At the rVV10 level, the point defect W_{Te}⁰ (site 5 of 6) in a sheet of ordered W₀.₂₅Mo₀.₇₅Se₀.₅Te₁.₅ (24-atom cell) shows a height difference Δz between the highest and lowest atoms of 10.91 Å, an avg. 1NN radial relaxation around the defect (+ outward, − inward) of -0.034 Å and a maximum displacement of a host atom from its unrelaxed position of 0.175 Å.
According to DFT (PBE), the point defect V_{P}⁰ in a sheet of AsPTe₃ (30-atom cell) has a height difference Δz between the highest and lowest atoms of 6.361 Å, an avg. 1NN radial relaxation around the defect (+ outward, − inward) of 0.061 Å and a maximum displacement of a host atom from its unrelaxed position of 0.473 Å.
At the DFT (PBE) level, a neutral S vacancy (site 3 of 5) in a sheet of Sc4SeS5 (30-atom cell) shows a height difference Δz between the highest and lowest atoms of 6.433 Å, an avg. 1NN radial relaxation around the defect (+ outward, − inward) of 0.089 Å and a maximum displacement of a host atom from its unrelaxed position of 2.150 Å.
According to DFT (PBE), Bi substituting for Hf in a sheet of HfSSe (14.3% Bi) has a height difference Δz between the highest and lowest atoms of 3.135 Å, a ⟨d⟩ from the doped site to its 6 NNs of 2.856 Å and a relative change in area per atom of 2.263 %.
According to r²SCAN+rVV10, a two-dimensional (2D) nanosheet of trigonal H₂FeO₂ in P3̄m1 (1 layer) has a height difference Δz between the highest and lowest atoms of 3.985 Å and a lattice parameter along the a axis of 3.211 Å.
According to DFT (r2SCAN), the point defect Li_{C} in a sheet of C (3.12% Li) has a height difference Δz between the highest and lowest atoms of 1.579 Å, a ⟨d⟩ from the doped site to its 3 NNs of 2.068 Å and a relative change in area per atom of 0.812 %.
According to DFT (PBEsol), a neutral S vacancy (site 2 of 3) in a sheet of W4SeS7 (36-atom cell) has a height difference Δz between the highest and lowest atoms of 3.322 Å, an avg. 1NN radial relaxation around the defect (+ outward, − inward) of -0.020 Å and a maximum displacement of a host atom from its unrelaxed position of 0.089 Å.
At the DFT (PBEsol) level, the point defect Cr_{W} in a sheet of ordered Mo₀.₅W₀.₅Se₂ (25% Cr) (remark: doubtful) shows a height difference Δz between the highest and lowest atoms of 3.355 Å, a ⟨d⟩ from the doped site to its 6 NNs of 2.428 Å and a relative change in area per atom of -0.772 %.
At the DFT (PBEsol) level, the point defect V_{N}⁰ in a sheet of HfNBr (24-atom cell) shows a height difference Δz between the highest and lowest atoms of 5.829 Å, an avg. 1NN radial relaxation around the defect (+ outward, − inward) of 0.045 Å and a maximum displacement of a host atom from its unrelaxed position of 0.102 Å.
According to DFT (PBE), the point defect In_{Si} in a sheet of SiTe₂ (25% In) has a height difference Δz between the highest and lowest atoms of 3.365 Å, a ⟨d⟩ from the doped site to its 6 NNs of 2.918 Å and a relative change in area per atom of 3.739 %.
At the rev-vdW-DF2 level, a sheet of BN in Fmm2 (5 layers) (remark: doubtful) shows a height difference Δz between the highest and lowest atoms of 13.27 Å.
According to DFT (PBEsol), a (101̄0) slab of MgSr₂H₆ (about 9 Å thick (on the ordered crystal's own axes), with Br for the outermost H) has a height difference Δz between the highest and lowest atoms of 9.898 Å and a distance from a substituted site to the nearest host atom in the film of 2.810 Å.
At the DFT (r2SCAN) level, the point defect V_{O}⁰ in a sheet of LiOH (24-atom cell) shows a height difference Δz between the highest and lowest atoms of 3.594 Å, an avg. 1NN radial relaxation around the defect (+ outward, − inward) of -1.023 Å and a maximum displacement of a host atom from its unrelaxed position of 1.023 Å.
According to DFT (PBE), a neutral S vacancy in a sheet of MoS2 (under -2.4% of biaxial strain in its plane, 36-atom cell) has a height difference Δz between the highest and lowest atoms of 3.292 Å, an avg. 1NN radial relaxation around the defect (+ outward, − inward) of -0.003 Å and a maximum displacement of a host atom from its unrelaxed position of 0.090 Å.
According to DFT (PBE), the point defect C_{Ge}⁰ in a sheet of GeC (32-atom cell) has a height difference Δz between the highest and lowest atoms of 0.000 Å, an avg. 1NN radial relaxation around the defect (+ outward, − inward) of -0.367 Å and a maximum displacement of a host atom from its unrelaxed position of 0.367 Å.
At the DFT (PBE) level, the point defect N_{Al}⁰ in a sheet of AlN (32-atom cell) shows a height difference Δz between the highest and lowest atoms of 0.000 Å, an avg. 1NN radial relaxation around the defect (+ outward, − inward) of -0.349 Å and a maximum displacement of a host atom from its unrelaxed position of 0.349 Å.
At the DFT (PBEsol) level, the point defect V_{Se}⁰ in a sheet of GaSe (36-atom cell) shows a height difference Δz between the highest and lowest atoms of 4.894 Å, an avg. 1NN radial relaxation around the defect (+ outward, − inward) of -0.305 Å and a maximum displacement of a host atom from its unrelaxed position of 0.345 Å.
According to DFT (PBEsol), a (001) slab of SiO₂ (about 9 Å thick, with S for the outermost O) (remark: doubtful) has a height difference Δz between the highest and lowest atoms of 9.360 Å.
According to DFT (PBE), a neutral F vacancy (site 4 of 4) in a sheet of BaPbSn2F8 (24-atom cell) has a height difference Δz between the highest and lowest atoms of 6.546 Å and a maximum displacement of a host atom from its unrelaxed position of 0.394 Å.
At the DFT (PBE) level, the point defect Ga_{In}⁰ in a sheet of ordered In₀.₅Ga₀.₅S (36-atom cell) shows a height difference Δz between the highest and lowest atoms of 4.970 Å, an avg. 1NN radial relaxation around the defect (+ outward, − inward) of -0.150 Å and a maximum displacement of a host atom from its unrelaxed position of 0.159 Å.
At the DFT (PBEsol) level, the point defect As_{S} in a sheet of PtSSe (25% As) shows a height difference Δz between the highest and lowest atoms of 2.749 Å, a ⟨d⟩ from the doped site to its 3 NNs of 2.439 Å and a relative change in area per atom of 2.815 %.
At the DFT (r2SCAN) level, the point defect V_{Te}⁰ (site 4 of 4) in a sheet of BiSbSeTe₂ (20-atom cell) shows a height difference Δz between the highest and lowest atoms of 7.544 Å, an avg. 1NN radial relaxation around the defect (+ outward, − inward) of -0.086 Å and a maximum displacement of a host atom from its unrelaxed position of 0.262 Å.
At the DFT-LDA level, the point defect V_{S}⁰ (next to 1 Mo and 2 Re) in a sheet of ReMoS₄ (36-atom cell) shows a height difference Δz between the highest and lowest atoms of 3.280 Å, an avg. 1NN radial relaxation around the defect (+ outward, − inward) of -0.042 Å and a maximum displacement of a host atom from its unrelaxed position of 0.136 Å.
At the DFT (PBEsol) level, the point defect V_{Cu}⁰ in a sheet of CuTe (32-atom cell) shows a height difference Δz between the highest and lowest atoms of 3.844 Å, an avg. 1NN radial relaxation around the defect (+ outward, − inward) of -0.082 Å and a maximum displacement of a host atom from its unrelaxed position of 0.137 Å.